In-Ga-Zn oxide (amorphous, 5:1:6 metal atomic ratio), O atom (neighbours Ga at 1.86 Å (which has 4 O), Zn at 2.03 Å (3 O), In at 2.15 Å (6 O), Zn at 2.45 Å (5 O); 3.5 Å from the defect) at an O vacancy holding one H (charge -1; as H on metal; the missing O was bonded to 2 In and 2 Zn; nearest metals Zn at 1.8 Å, In at 2.0 Å, Zn at 2.3 Å, In at 2.7 Å and In at 3.7 Å) / DFT (r2SCAN) (remark: such values missed their lab check; a learned potential made the glass; it may ionize in a larger cell; metals trap two of the electrons, and in HSE06 such forms are almost never as stable as charge +1) / NQCC C_Q for ¹⁷O: 4.15 MHz / EFG tensor asymmetry: 0.73
amorphous InGaZnO4 generated with a cooling rate of 3 K/ps, O atom (bonded to 2 In and 2 Zn; 3.94 Å from the defect) at interstitial H (charge +1; as a hydroxyl; nearest metals Ga at 2.3 Å, In at 2.5 Å, In at 2.8 Å, In at 3.1 Å and Zn at 3.2 Å) / DFT (r2SCAN) (remark: such values missed their lab check; a learned potential made the glass) / NQCC C_Q for ¹⁷O: 1.92 MHz / EFG tensor asymmetry: 0.70
In-Ga-Zn oxide (amorphous, 2:1:2 metal atomic ratio), O atom (bonded to 1 In and 2 Ga; to 1 In and 3 Ga without the defect; 3.56 Å from the defect) at interstitial H (charge +1; as a hydroxyl; nearest metals Zn at 2.4 Å, In at 2.5 Å, Ga at 2.5 Å, Ga at 2.5 Å and Zn at 2.6 Å) / LAK on r2SCAN geometries (remark: such values missed their lab check; a learned potential made the glass; the sign means little, as η is near 1) / NQCC C_Q for ¹⁷O: -3.73 MHz
a-InZnO (In:Zn = 1:3), O atom (bonded to 4 Zn at 1.91 to 2.00 Å), pristine, quenched model 2 / r2SCAN with semicore states (remark: such values missed their lab check; a learned potential made the glass) / NQCC C_Q for ¹⁷O: -1.21 MHz
a-GaZnO (Ga:Zn = 2:1), O atom (bonded to 3 Ga at 1.83 to 2.03 Å), pristine, quenched model 2 / r2SCAN with semicore states (remark: such values missed their lab check; a learned potential made the glass) / NQCC C_Q for ¹⁷O: 6.07 MHz
amorphous In-Ga-Zn oxide (In:Ga:Zn = 1:3:6), O atom (bonded to 1 Ga and 3 Zn; 3.55 Å from the defect) at an O vacancy (charge +2; the missing O was bonded to 1 In and 3 Zn; nearest metals Zn at 2.2 Å, In at 2.4 Å, Zn at 2.8 Å, Ga at 3.0 Å and Zn at 3.0 Å) / LAK on r2SCAN geometries (remark: such values missed their lab check; a learned potential made the glass) / NQCC C_Q for ¹⁷O: 2.09 MHz
glassy Ga2O3, O atom (bonded to 3 Ga; 3.68 Å from the defect) at an O vacancy (charge +2; the missing O was bonded to 3 Ga; nearest metals Ga at 2.4 Å, Ga at 2.5 Å, Ga at 2.6 Å, Ga at 3.5 Å and Ga at 3.5 Å) / HSE06 on r2SCAN geometries (remark: such values missed their lab check; a learned potential made the glass; includes a lasting rearrangement of the glass) / NQCC C_Q for ¹⁷O: 3.89 MHz
a-InZnO (In:Zn = 1:2), O atom (bonded to 1 In and 3 Zn; 3.29 Å from the defect) at interstitial H (charge +1; as a hydroxyl; nearest metals Zn at 2.3 Å, Zn at 2.4 Å, In at 2.4 Å, Zn at 2.4 Å and In at 2.8 Å) / DFT (r2SCAN) (remark: such values missed their lab check; a learned potential made the glass) / NQCC C_Q for ¹⁷O: 3.29 MHz / EFG tensor asymmetry: 0.32
In-Ga-Zn oxide (amorphous, 2:1:1 metal atomic ratio), O atom (bonded to 2 In, 1 Ga and 1 Zn; 3.51 Å from the defect) at an O vacancy (charge 0; the missing O was bonded to 3 In and 1 Zn; nearest metals Zn at 1.7 Å, In at 1.8 Å, In at 2.2 Å, In at 2.6 Å and Zn at 3.5 Å) / DFT (r2SCAN) (remark: such values missed their lab check; a learned potential made the glass) / NQCC C_Q for ¹⁷O: 2.35 MHz / EFG tensor asymmetry: 0.61
In-Ga-Zn oxide (amorphous, 2:1:3 metal atomic ratio), O atom (bonded to 2 In and 1 Zn; 3.03 Å from the defect) at an O vacancy holding two H (charge +2; as one H on metal and a hydroxyl; the missing O was bonded to 1 In and 2 Zn; nearest metals Zn at 1.9 Å, In at 2.2 Å, Zn at 2.4 Å, In at 3.1 Å and Zn at 3.6 Å) / LAK on r2SCAN geometries (remark: such values missed their lab check; a learned potential made the glass) / NQCC C_Q for ¹⁷O: 5.40 MHz
In-Ga-Zn oxide (amorphous, 10:1:1 metal atomic ratio), O atom (neighbours In at 2.03 Å (which has 6 O), In at 2.04 Å (6 O), In at 2.05 Å (6 O); 3.25 Å from the defect) at interstitial H (charge -1; as H on metal; nearest metals In at 1.8 Å, In at 2.1 Å, Ga at 2.9 Å, In at 3.6 Å and In at 3.7 Å) / LAK on r2SCAN geometries (remark: such values missed their lab check; a learned potential made the glass; usually not the lowest form at this charge) / NQCC C_Q for ¹⁷O: 3.34 MHz / EFG tensor asymmetry: 0.82
a-InGaO (In:Ga = 1:1), O atom (bonded to 2 In and 1 Ga; 2.73 Å from the defect) at interstitial H (charge +1; as a hydroxyl; nearest metals In at 2.7 Å, In at 2.7 Å, Ga at 2.8 Å, In at 2.8 Å and In at 2.9 Å) / HSE06 on r2SCAN geometries (remark: such values missed their lab check; a learned potential made the glass; includes a lasting rearrangement of the glass) / NQCC C_Q for ¹⁷O: 5.39 MHz